Computed values

When a neutral In vacancy (next to 4 In and 8 Sn) in In3Sn5 [Pmmm] (32-atom cell) is calculated with HSE06, the density of states within about 0.4 eV of the Fermi level is 0.461 states/eV per atom.
When a neutral Fe vacancy in FeAl2 [Fddd] (48-atom cell, Fe-rich) is calculated with PBEsol, the defect formation energy is 2.39 eV.